Simulation summary

crystal & system & theory & remark & log10(R_W(110)/R_SiO2) for uptake at 150 °C & log10(R_W(110)/R_SiO2) for uptake at 250 °C & log10(R_W(110)/R_SiO2) for uptake at 350 °C \\
\hline
bare W(110) versus amorphous SiO2 with 4.1 OH per nm² & initial uptake of AlCl3 after the inhibitor aniline (100 Pa; a full layer wherever it stays), precursor at 10 Pa & transition-state theory on r2SCAN+rVV10 (no better than guessing on published processes) & this method missed its lab check on sticking probabilities; first steps on ideal surfaces, not a film's selectivity; one patch of a glass that a learned potential made; the reference surface relaxed to a lower form; the slab has a lower form; this approach missed its lab check on selectivity; uptake on SiO2 may be too high; uptake on W(110) may be too high & 0.0 & 0.0 & 0.0 \\